Within DFT (r2SCAN), tetragonal Nb2S (space group P4/nmm) is found to have an rms Fermi velocity of 3.81 10⁵ m/s, an a-axis plasma energy ħω_p of 4.16 eV, a Drude plasma frequency for E ∥ b of 4.16 eV and a plasma frequency ωp along c of 2.33 eV.